[r²SCAN] WIr31 (Pm-3m), (111) surface: surface energy per unit area = 2.5 J m⁻²
[r2SCAN+rVV10] SrCu (P63/mmc), (0001) surface: surface energy per unit area = 0.4 J m⁻²
[r²SCAN] Cs3YTe3 (C2/m), (22-1) surface: surface energy per unit area = 0.2 J m⁻²
[r²SCAN] BaCd11 (I4_1/amd), (411) surface: surface energy per unit area = 0.7 J m⁻²
[r²SCAN] Pd12Au6Sn (R-3), (21-31) surface: surface energy per unit area = 1.4 J m⁻²
[r2SCAN+rVV10] Ca2AgZn (P4/mmm), (103) surface (remark: perhaps lowered by a distortion): surface energy per unit area = 0.9 J m⁻²
[r²SCAN] NbPdGe (Pnma), (001) surface: surface energy per unit area = 2.0 J m⁻²
[r²SCAN] yttrium gallium garnet (Y3Ga5O12), (100) surface (remark: may be polar): surface energy per unit area = 1.7 J m⁻²
[r2SCAN+rVV10] NbRhTe5 (Cmcm), (041) surface: surface energy per unit area = 0.3 J m⁻²
[r²SCAN] La4Sb3 (I-43d), (310) surface: surface energy per unit area = 0.9 J m⁻²
[r²SCAN] Y2NbCo2 (Immm), (001) surface: surface energy per unit area = 1.5 J m⁻²
[r²SCAN] Nb4Re (R-3m), (01-18) surface: surface energy per unit area = 2.7 J m⁻²
[r²SCAN] Be15MoO16 (Cm), (001) surface (remark: may be polar): surface energy per unit area = 1.0 J m⁻²
[r²SCAN] HfTi3N (C2/m), (100) surface: surface energy per unit area = 2.1 J m⁻²
[r2SCAN+rVV10] alpha-GeTe (R3m), (01-12) surface: surface energy per unit area = 0.4 J m⁻²
[r²SCAN] NbCo2B4 (Immm), (110) surface, ISPIN = 1: surface energy per unit area = 2.6 J m⁻²